Crystal	System	Method	Remark	net atoms-in-molecules (AIM) charge of the adsorbate [e]	Adsorbate-induced work function change [eV]	ω_max of the adsorbate (harmonic) [1/cm]
HCO adsorbed on Ru(0001) precovered with 1.3 dmbd per nm²	1.59 nm² cell, dmbd: 2,3-dimethylbutadiene	rev-vdW-DF2	an adsorbed state may be short-lived	-0.64	0.02	2859